MoNiSi in F-43m, (110)-oriented surface, thickness t = 5.9 Å; MACE-MPA-0 (machine-learned potential); surface energy 1.83 J/m2
WMoSi4 in C2/m, (110) surface, 5.9 Å film; PBEsol; surface energy 2.52 J/m2
fcc Rh, (111)-oriented surface, thickness t = 4.4 Å; PBE; surface energy 1.99 J/m2
ZrGa2 in Cmmm, (010) surface, 6.5 Å film; PBE; surface energy 1.17 J/m2
Ge3SSeTe(010) surface in Cm, 4.0 Å thick film; r2SCAN (remark: doubtful: it includes the strain energy of another functional's geometry); surface energy 0.19 J/m2
PdSi$_2$Ti in P2$_1$/m, (010)-oriented surface, thickness t = 7.1 Å; PET-OMat-S (machine-learned potential); surface energy 1.27 J/m2
α-Ti in P63/mmc, (0001) surface, 11.5 Å film; CHGNet 0.3.0 (machine-learned potential); surface energy 0.62 J/m2; vs expt.: Ti (P63/mmc): mean surface energy 1.7 J/m²
BiCu in P6$_3$/mmc, (11-20)-oriented surface, thickness t = 4.4 Å; r2SCAN; surface energy 0.47 J/m2
half-Heusler NiSbSc, (110)-oriented surface, thickness t = 10.7 Å; SevenNet-l3i5 (machine-learned potential); surface energy 1.24 J/m2
GaSb in I-4m2, (100)-oriented surface, thickness t = 8.3 Å; PBE; surface energy 0.34 J/m2
TiSiC2 in P3m1, (11-20) surface, 9.7 Å film; MS2 (remark: doubtful: it includes the strain energy of another functional's geometry); surface energy 2.00 J/m2
Al$_2$As$_3$In$_3$P$_2$ in Cm, (010)-oriented surface, thickness t = 4.1 Å; r2SCAN; surface energy 0.59 J/m2
Ag$_3$Zn in P6$_3$/mmc, (0001)-oriented surface, thickness t = 4.6 Å; r2SCAN; surface energy 0.83 J/m2
CoCrSi$_2$ in P2$_1$, (001)-oriented surface, thickness t = 4.6 Å; PBE; surface energy 2.09 J/m2
Mg$_2$S$_3$SeZn$_2$ in P3m1, (11-20)-oriented surface, thickness t = 9.9 Å; PBEsol; surface energy 0.51 J/m2
O$_5$TaV in P2$_1$/m, (010)-oriented surface, thickness t = 7.4 Å; CHGNet 0.3.0 (machine-learned potential); surface energy 0.37 J/m2
CoIrSi$_2$ in P2$_1$, (100)-oriented surface, thickness t = 9.2 Å; PET-OMat-S+D3(BJ) (machine-learned potential); surface energy 2.82 J/m2
δ′-NNb, (10-10)-oriented surface, thickness t = 10.2 Å; rev-vdW-DF2 (remark: doubtful: it includes the strain energy of another functional's geometry); surface energy 2.60 J/m2
HfO$_2$ in Pbca, (001)-oriented surface, thickness t = 5.1 Å; PBE (remark: doubtful: it includes the strain energy of another functional's geometry); surface energy 1.51 J/m2
In3PAsSb in Cm, (010) surface, 6.5 Å film; PBEsol; surface energy 0.56 J/m2
ZrGeO4 in Cmmm, (010) surface, 13.5 Å film; PBE; surface energy 0.90 J/m2
Al$_2$Sn in P6$_2$22, (0001)-oriented surface, thickness t = 13.0 Å; PBE+D3(BJ) (remark: doubtful: it includes the strain energy of another functional's geometry); surface energy 0.72 J/m2
Mo$_4$Nb$_3$ in C2/m, (001)-oriented surface, thickness t = 14.2 Å; PBE+rVV10L (remark: doubtful: it includes the strain energy of another functional's geometry); surface energy 3.25 J/m2
AuPtTi$_2$ in P4/mmm, (110)-oriented surface, thickness t = 8.0 Å; EAM (force field); surface energy 1.41 J/m2
L12 Ni$_3$Ti, (111)-oriented surface, thickness t = 6.2 Å; r2SCAN+rVV10 (remark: doubtful: it includes the strain energy of another functional's geometry); surface energy 2.70 J/m2
CaMg$_2$Sb$_2$ in P-3m1, (10-11)-oriented surface, thickness t = 10.6 Å; SevenNet-0 (machine-learned potential); surface energy 0.54 J/m2
rutile O$_2$V in P4$_2$/mnm, (100)-oriented surface, thickness t = 4.5 Å; r2SCAN; surface energy 0.92 J/m2
CdZn2O3 in Imm2, (010) surface, 5.1 Å film; SevenNet-0 (machine-learned potential); surface energy 0.81 J/m2
fluorite-type PtSn$_2$, (111)-oriented surface, thickness t = 15.1 Å; PBEsol (remark: doubtful: it includes the strain energy of another functional's geometry); surface energy 0.63 J/m2
monoclinic AlNbO$_4$, (100)-oriented surface, thickness t = 17.5 Å; revPBE (remark: doubtful: it includes the strain energy of another functional's geometry); surface energy 1.32 J/m2
GeMn$_2$Si in P2$_1$, (100)-oriented surface, thickness t = 9.3 Å; PET-OMat-S (machine-learned potential); surface energy 1.45 J/m2
CdHgTe$_2$ in P3m1, (11-20)-oriented surface, thickness t = 4.6 Å; PBE (remark: doubtful: it includes the strain energy of another functional's geometry); surface energy 0.10 J/m2